{"formula": "CuAlTeSe", "sg": "Cc", "case": "electrons", "xc": "HSE06 + SOC", "thermoelectric power (TEP) at 300 K with doping of 1e+18 per cubic centimetre [μV K⁻¹]": -255, "thermoelectric power (TEP) at 300 K with doping of 1e+19 per cubic centimetre [μV K⁻¹]": -96, "thermoelectric power (TEP) at 300 K with doping of 1e+20 per cubic centimetre [μV K⁻¹]": -57}
{"formula": "La2OTe2", "sg": "Ibam, no. 72", "case": "electrons as charge carriers", "xc": "HSE06 + SOC", "thermoelectric power (TEP) at 300 K with doping of 1e+18 per cubic centimetre [μV K⁻¹]": -366, "thermoelectric power (TEP) at 300 K with doping of 1e+19 per cubic centimetre [μV K⁻¹]": -180, "thermoelectric power (TEP) at 300 K with doping of 1e+20 per cubic centimetre [μV K⁻¹]": -54}
{"formula": "Zn3O(SO4)2", "sg": "Cmcm, no. 63", "case": "hole transport", "xc": "HSE06 + SOC", "thermoelectric power (TEP) at 300 K with doping of 1e+18 per cubic centimetre [μV K⁻¹]": 612, "thermoelectric power (TEP) at 300 K with doping of 1e+19 per cubic centimetre [μV K⁻¹]": 414, "thermoelectric power (TEP) at 300 K with doping of 1e+20 per cubic centimetre [μV K⁻¹]": 224, "thermoelectric power (TEP) at 300 K with doping of 1e+21 per cubic centimetre [μV K⁻¹]": 68}
{"formula": "Y2Si2O7", "sg": "P21/m", "case": "holes", "xc": "r2SCAN + SOC", "thermoelectric power (TEP) at 300 K with doping of 1e+18 per cubic centimetre [μV K⁻¹]": 638, "thermoelectric power (TEP) at 300 K with doping of 1e+19 per cubic centimetre [μV K⁻¹]": 440, "thermoelectric power (TEP) at 300 K with doping of 1e+20 per cubic centimetre [μV K⁻¹]": 252, "thermoelectric power (TEP) at 300 K with doping of 1e+21 per cubic centimetre [μV K⁻¹]": 109}
{"formula": "La2O2(CO3)", "sg": "Ama2, no. 40", "case": "hole transport", "xc": "r2SCAN + SOC", "thermoelectric power (TEP) at 300 K with doping of 1e+18 per cubic centimetre [μV K⁻¹]": 676, "thermoelectric power (TEP) at 300 K with doping of 1e+19 per cubic centimetre [μV K⁻¹]": 478, "thermoelectric power (TEP) at 300 K with doping of 1e+20 per cubic centimetre [μV K⁻¹]": 282, "thermoelectric power (TEP) at 300 K with doping of 1e+21 per cubic centimetre [μV K⁻¹]": 104}
{"formula": "boron subarsenide (B6As)", "case": "hole transport", "xc": "r2SCAN + SOC", "thermoelectric power (TEP) at 300 K with doping of 1e+18 per cubic centimetre [μV K⁻¹]": 598, "thermoelectric power (TEP) at 300 K with doping of 1e+19 per cubic centimetre [μV K⁻¹]": 406, "thermoelectric power (TEP) at 300 K with doping of 1e+20 per cubic centimetre [μV K⁻¹]": 243, "thermoelectric power (TEP) at 300 K with doping of 1e+21 per cubic centimetre [μV K⁻¹]": 102}
{"formula": "ordered Mg0.5Cd0.5Se", "sg": "Pmc2_1, no. 26", "case": "electrons as charge carriers", "xc": "HSE06 + SOC", "thermoelectric power (TEP) at 300 K with doping of 1e+18 per cubic centimetre [μV K⁻¹]": -271, "thermoelectric power (TEP) at 300 K with doping of 1e+19 per cubic centimetre [μV K⁻¹]": -105, "thermoelectric power (TEP) at 300 K with doping of 1e+20 per cubic centimetre [μV K⁻¹]": -27}
{"formula": "PuBr3-type DyCl3", "case": "hole transport", "xc": "DFT-HSE06", "thermoelectric power (TEP) at 300 K with doping of 1e+18 per cubic centimetre [μV K⁻¹]": 573, "thermoelectric power (TEP) at 300 K with doping of 1e+19 per cubic centimetre [μV K⁻¹]": 376, "thermoelectric power (TEP) at 300 K with doping of 1e+20 per cubic centimetre [μV K⁻¹]": 189, "thermoelectric power (TEP) at 300 K with doping of 1e+21 per cubic centimetre [μV K⁻¹]": 60}
{"formula": "Ag2SnTeS2", "sg": "Cmc2_1, no. 36", "case": "hole transport", "xc": "HSE06 + SOC", "thermoelectric power (TEP) at 300 K with doping of 1e+18 per cubic centimetre [μV K⁻¹]": 493, "thermoelectric power (TEP) at 300 K with doping of 1e+19 per cubic centimetre [μV K⁻¹]": 304, "thermoelectric power (TEP) at 300 K with doping of 1e+20 per cubic centimetre [μV K⁻¹]": 151, "thermoelectric power (TEP) at 300 K with doping of 1e+21 per cubic centimetre [μV K⁻¹]": 50}
{"formula": "CuVO4", "sg": "Imma", "case": "holes", "xc": "HSE06 + SOC", "thermoelectric power (TEP) at 300 K with doping of 1e+18 per cubic centimetre [μV K⁻¹]": 607, "thermoelectric power (TEP) at 300 K with doping of 1e+19 per cubic centimetre [μV K⁻¹]": 409, "thermoelectric power (TEP) at 300 K with doping of 1e+20 per cubic centimetre [μV K⁻¹]": 219, "thermoelectric power (TEP) at 300 K with doping of 1e+21 per cubic centimetre [μV K⁻¹]": 78}
{"formula": "triclinic Ca2P2O7·2H2O", "case": "hole transport", "xc": "HSE06 + SOC", "remark": "The holes are so heavy that they may hop rather than move in bands, which the calculation assumes", "thermoelectric power (TEP) at 300 K with doping of 1e+18 per cubic centimetre [μV K⁻¹]": 749, "thermoelectric power (TEP) at 300 K with doping of 1e+19 per cubic centimetre [μV K⁻¹]": 550, "thermoelectric power (TEP) at 300 K with doping of 1e+20 per cubic centimetre [μV K⁻¹]": 352, "thermoelectric power (TEP) at 300 K with doping of 1e+21 per cubic centimetre [μV K⁻¹]": 153}
{"formula": "C2H2BrN3Zn", "sg": "P2_1/c, no. 14", "case": "electrons as charge carriers", "xc": "r2SCAN + SOC", "thermoelectric power (TEP) at 300 K with doping of 1e+18 per cubic centimetre [μV K⁻¹]": -695, "thermoelectric power (TEP) at 300 K with doping of 1e+19 per cubic centimetre [μV K⁻¹]": -497, "thermoelectric power (TEP) at 300 K with doping of 1e+20 per cubic centimetre [μV K⁻¹]": -301, "thermoelectric power (TEP) at 300 K with doping of 1e+21 per cubic centimetre [μV K⁻¹]": -116}
{"formula": "orthorhombic CsPbBr3", "sg": "Pnma", "case": "holes", "xc": "r2SCAN + SOC", "thermoelectric power (TEP) at 300 K with doping of 1e+18 per cubic centimetre [μV K⁻¹]": 655, "thermoelectric power (TEP) at 300 K with doping of 1e+19 per cubic centimetre [μV K⁻¹]": 458, "thermoelectric power (TEP) at 300 K with doping of 1e+20 per cubic centimetre [μV K⁻¹]": 267, "thermoelectric power (TEP) at 300 K with doping of 1e+21 per cubic centimetre [μV K⁻¹]": 108}
{"formula": "BaCdSbF", "sg": "P4/nmm, no. 129", "case": "hole transport", "xc": "HSE06 + SOC", "thermoelectric power (TEP) at 300 K with doping of 1e+18 per cubic centimetre [μV K⁻¹]": 453, "thermoelectric power (TEP) at 300 K with doping of 1e+19 per cubic centimetre [μV K⁻¹]": 256, "thermoelectric power (TEP) at 300 K with doping of 1e+20 per cubic centimetre [μV K⁻¹]": 80, "thermoelectric power (TEP) at 300 K with doping of 1e+21 per cubic centimetre [μV K⁻¹]": 35}
{"formula": "Ag2VO2(PO4)", "sg": "C2/m, no. 12", "case": "electrons as charge carriers", "xc": "HSE06 + SOC", "thermoelectric power (TEP) at 300 K with doping of 1e+18 per cubic centimetre [μV K⁻¹]": -758, "thermoelectric power (TEP) at 300 K with doping of 1e+19 per cubic centimetre [μV K⁻¹]": -560, "thermoelectric power (TEP) at 300 K with doping of 1e+20 per cubic centimetre [μV K⁻¹]": -360, "thermoelectric power (TEP) at 300 K with doping of 1e+21 per cubic centimetre [μV K⁻¹]": -155}
{"formula": "La6ZnGe2S14", "sg": "P3", "case": "holes", "xc": "r2SCAN + SOC", "thermoelectric power (TEP) at 300 K with doping of 1e+18 per cubic centimetre [μV K⁻¹]": 532, "thermoelectric power (TEP) at 300 K with doping of 1e+19 per cubic centimetre [μV K⁻¹]": 338, "thermoelectric power (TEP) at 300 K with doping of 1e+20 per cubic centimetre [μV K⁻¹]": 174, "thermoelectric power (TEP) at 300 K with doping of 1e+21 per cubic centimetre [μV K⁻¹]": 76}
{"formula": "AcOCl", "sg": "P4/nmm", "case": "electrons", "xc": "HSE06 + SOC", "thermoelectric power (TEP) at 300 K with doping of 1e+18 per cubic centimetre [μV K⁻¹]": -410, "thermoelectric power (TEP) at 300 K with doping of 1e+19 per cubic centimetre [μV K⁻¹]": -218, "thermoelectric power (TEP) at 300 K with doping of 1e+20 per cubic centimetre [μV K⁻¹]": -69}
{"formula": "PbCdO3", "sg": "Pnma, no. 62", "case": "electrons as charge carriers", "xc": "HSE06 + SOC", "thermoelectric power (TEP) at 300 K with doping of 1e+18 per cubic centimetre [μV K⁻¹]": -251, "thermoelectric power (TEP) at 300 K with doping of 1e+19 per cubic centimetre [μV K⁻¹]": -93, "thermoelectric power (TEP) at 300 K with doping of 1e+20 per cubic centimetre [μV K⁻¹]": -25}
{"formula": "BaAu2GeSeS3", "sg": "P1, no. 1", "case": "hole transport", "xc": "r2SCAN + SOC", "remark": "The undoped crystal's own electrons and holes change the coefficient by 10 μV/K or more up to 10¹⁸ per cm³ at 900 K, and the second set's often at heavier doping and lower temperature too. Those values hang on the gap, and on giving electrons and holes the same relaxation time. r2SCAN usually makes a gap too narrow. HSE06 gives these bands a gap of 1.44 eV", "thermoelectric power (TEP) at 300 K with doping of 1e+18 per cubic centimetre [μV K⁻¹]": 438, "thermoelectric power (TEP) at 300 K with doping of 1e+19 per cubic centimetre [μV K⁻¹]": 244, "thermoelectric power (TEP) at 300 K with doping of 1e+20 per cubic centimetre [μV K⁻¹]": 83, "thermoelectric power (TEP) at 300 K with doping of 1e+21 per cubic centimetre [μV K⁻¹]": 17}
{"formula": "Bi(HSeO3)(SeO3)", "sg": "Cc, no. 9", "case": "hole transport", "xc": "r2SCAN + SOC", "thermoelectric power (TEP) at 300 K with doping of 1e+18 per cubic centimetre [μV K⁻¹]": 714, "thermoelectric power (TEP) at 300 K with doping of 1e+19 per cubic centimetre [μV K⁻¹]": 516, "thermoelectric power (TEP) at 300 K with doping of 1e+20 per cubic centimetre [μV K⁻¹]": 318, "thermoelectric power (TEP) at 300 K with doping of 1e+21 per cubic centimetre [μV K⁻¹]": 128}
{"formula": "ordered Sb2Se2.25S0.75", "sg": "P-1, no. 2", "case": "electrons as charge carriers", "xc": "r2SCAN + SOC", "remark": "The undoped crystal's own electrons and holes change the coefficient by 10 μV/K or more up to 10¹⁸ per cm³ at 900 K, and the second set's often at heavier doping and lower temperature too. Those values hang on the gap, and on giving electrons and holes the same relaxation time. r2SCAN usually makes a gap too narrow. In the DFT code and without spin-orbit coupling, HSE06 gives these bands a gap of 1.48 eV", "thermoelectric power (TEP) at 300 K with doping of 1e+18 per cubic centimetre [μV K⁻¹]": -501, "thermoelectric power (TEP) at 300 K with doping of 1e+19 per cubic centimetre [μV K⁻¹]": -304, "thermoelectric power (TEP) at 300 K with doping of 1e+20 per cubic centimetre [μV K⁻¹]": -121, "thermoelectric power (TEP) at 300 K with doping of 1e+21 per cubic centimetre [μV K⁻¹]": -22}
{"formula": "MgCd2O3", "sg": "Cmc2_1, no. 36", "case": "hole transport", "xc": "r2SCAN + SOC", "remark": "The undoped crystal's own electrons and holes change the coefficient by 10 μV/K or more up to 10¹⁸ per cm³ at 900 K, and the second set's often at heavier doping and lower temperature too. Those values hang on the gap, and on giving electrons and holes the same relaxation time. r2SCAN usually makes a gap too narrow. HSE06 gives these bands a gap of 2.27 eV", "thermoelectric power (TEP) at 300 K with doping of 1e+18 per cubic centimetre [μV K⁻¹]": 668, "thermoelectric power (TEP) at 300 K with doping of 1e+19 per cubic centimetre [μV K⁻¹]": 471, "thermoelectric power (TEP) at 300 K with doping of 1e+20 per cubic centimetre [μV K⁻¹]": 282, "thermoelectric power (TEP) at 300 K with doping of 1e+21 per cubic centimetre [μV K⁻¹]": 128}
{"formula": "inverse spinel Mg2SnO4", "sg": "Imma, no. 74", "case": "electrons as charge carriers", "xc": "HSE06 + SOC", "thermoelectric power (TEP) at 300 K with doping of 1e+18 per cubic centimetre [μV K⁻¹]": -351, "thermoelectric power (TEP) at 300 K with doping of 1e+19 per cubic centimetre [μV K⁻¹]": -166, "thermoelectric power (TEP) at 300 K with doping of 1e+20 per cubic centimetre [μV K⁻¹]": -47}
{"formula": "ordered Ba1.5Sr0.5GeO4", "sg": "P-3m1, no. 164", "case": "electrons as charge carriers", "xc": "r2SCAN + SOC", "thermoelectric power (TEP) at 300 K with doping of 1e+18 per cubic centimetre [μV K⁻¹]": -377, "thermoelectric power (TEP) at 300 K with doping of 1e+19 per cubic centimetre [μV K⁻¹]": -189, "thermoelectric power (TEP) at 300 K with doping of 1e+20 per cubic centimetre [μV K⁻¹]": -57}